Simulation summary

Q: What does DFT (r2SCAN) give for a (310)-oriented La3Ni3Sb4 surface in I-43d (ISPIN = 1)?
A: The specific surface energy is 0.9 J/m2.

Q: What does DFT (r2SCAN) give for a (100)-oriented Mg2AgGa3 surface in Pmm2?
A: The specific surface energy is 0.7 J/m2.